Computed values

- N$_{3}$TiZr$_{2}$ in No. 12, 50% unlike-species pairs, C2/m ordering: DFT-r2SCAN (remark: doubtful: it includes the strain energy of another functional's geometry) relative energy vs. the C2/m ordering with 44% heteroatomic pairs 5.479 meV per atom
- InN$_{3}$Sc$_{2}$ in No. 164: DFT-PBEsol (remark: doubtful: it includes the strain energy of another functional's geometry) relative energy vs. the C2/m ordering with 44% heteroatomic pairs -5.219 meV per atom